First-principles data

crystal & system & method & remark & E$_B$(Co 2p3/2) − E$_B$(substrate Co 2p3/2) [eV] \\
\hline
CoSi$_2$(111) (bare, Si-Co-Si termination) & surface Co atom (bonded to 7 Si, and to Br of the adsorbate; 0.5 Å below the adsorbate-free surface's top heavy atom) beside adsorbed atomic Br, areal coverage of 0.91 per square nanometer & RPBE ΔSCF on r2SCAN+rVV10 geometries & its lab check passed, but had no case like this & -0.33 \\
adsorbate-free Co(0001) & surface Co atom (bonded to 9 Co, and to Cl of the adsorbate; 0.1 Å above the adsorbate-free surface's top heavy atom; one of 3 alike) beside reacted SiHCl3 (split into Cl2Si (on Co), H (on Co) and Cl (on Co)), areal coverage of 1.19 per square nanometer & PBEsol ΔSCF on r2SCAN+rVV10 geometries & its lab check passed, but had no case like this; other products may be lower; about the mean of a spin-split line & -0.22 \\